* Fe2Ir3Zn (P4/mmm): MVS magnetic moment 1.33 μ_B/atom
* TiRb2F5 (Immm, No. 71): DFT (PBEsol) magnetic moment 0.12 μ_B/atom
* CrLiBr4 (P2/m, No. 10), freestanding sheet, 3-layer: rVV10 magnetic moment 0.50 μ_B/atom
* CoCrTi2(110) (P4/mmm, No. 123), t_film = 8.4 Å: DFT-LDA magnetic moment 0.45 μ_B/atom
* MnZrGe2(100) (P4/nmm, No. 129), t_film = 11.2 Å: r2SCAN meta-GGA (remark: doubtful) magnetic moment 0.84 μ_B/atom
* FeReP, (010) thin film, thickness ≈ 8 Å, Cr substituted for the outermost Fe: DFT (PBEsol) magnetic moment 0.45 μ_B/atom
* Hg3Eu(0001) (P63/mmc, No. 194), t_film = 5.0 Å: MGGAC (remark: not the ground state; doubtful) magnetic moment 1.86 μ_B/atom
* Al2FeSc(110) (P4/mmm, No. 123), t_film = 6.2 Å: r2SCAN meta-GGA magnetic moment 0.67 μ_B/atom